r2SCAN predicts that Ni substituting for W at the Σ9 (114)[1-10] symmetric tilt grain boundary in bcc W (one Ni atom per 0.21 nm² of boundary, pulled along its normal at 0 K with the lateral lattice held, 34-site bicrystal 4.5 Å across at its narrowest with boundaries 13 Å apart) has a mean lateral stress (at the highest normal stress, tension positive) of 17.9 GPa and a shear stress on the boundary plane (at the highest normal stress) of 0.0 GPa. r2SCAN gives the Σ5 (310)[001] symmetric tilt grain boundary in bcc Mo (elongated perpendicular to the interface at 0 K, in-plane lattice constrained, 52-site bicrystal, least width 5.2 Å, interfaces separated by 13 Å, 450 eV cutoff) a mean lateral stress (at the highest normal stress, tension positive) of 16.6 GPa and a shear stress on the boundary plane (at the highest normal stress) of 0.0 GPa.